Calculated properties

Q: What does rev-vdW-DF2 give for a bilayer of GaSe-type GaInS2 (S-In-Ga-S from the bottom) on SnSe2 sliding from AbC AccA to AbC BaaB stacking (stacking sequence read from the bottom up, capital letters denote anions, lattice-matched by strain) (remark: not checked against measurements)?
A: The lattice parameter is 3.783 Å, the change in the electrostatic potential jump, upper minus lower vacuum is -41.0 mV and the half the magnitude of the change in 2D out-of-plane polarization on switching is 0.181 pC/m.

Q: What does optB86b-vdW give for parallel bilayer MgCl2, AbC AbC → AbC BcA sliding (stacking sequence read from the bottom up, capital letters denote anions) (remark: not checked against measurements)?
A: The in-plane lattice parameter a constrained to the monolayer value is 3.626 Å and the ideal interlayer shear strength for sliding from AbC AbC stacking is 216 MPa.